Calculated properties

cyclic C(CH2CH3)CH2CH2CHCHCH adsorbed on the Ru(10-15) surface was studied in rev-vdW-DF2, where its shortest bond from adsorbate C to surface Ru equals 2.19 Å and its longest C-C bond length within the adsorbate equals 1.54 Å.